DFT results

Calculations on PbCaSn2O6 (space group P4/mmm, no. 123) with SevenNet-l3i5 (machine-learned potential) yield a cell volume per atom of 13.7 Å3/atom.
With PBEsol, we obtain for ZrNbGe2Si2 (space group C2, no. 5) an E_form of -0.58 eV atom⁻¹.
Calculations on CoNi2Cu2 (space group R3m) with SevenNet-l3i5 (machine-learned potential) yield an elastic modulus C44 of 54.27 GPa.
With PBEsol, we obtain for mercury(I) tungstate (Hg2WO4) (space group C2/c, no. 15) a conduction-band effective mass of 0.54 m0.
With r²SCAN, we obtain for a sheet of HfNbS4 (biaxially strained in plane by +1%) a calculated energy band gap of 0.00 eV.
With PBEsol, we obtain for wurtzite Si0.5Ge0.5 (+2.4% (11-20) biaxial strain) an ε_zz (z normal to the (11-20) plane) of -0.958 %.
With PBE, we obtain for Be4PdZn (space group F-43m) (on the lattice of Be4CuZn) an average nearest-neighbor distance of 2.274 Å and a mean distance d_avg of the 16 nearest atoms from the Pd site of 2.555 Å.
With HSE06@PBE, we obtain for PbHgS2 (space group P3m1, no. 156) a calculated energy band gap of 1.31 eV.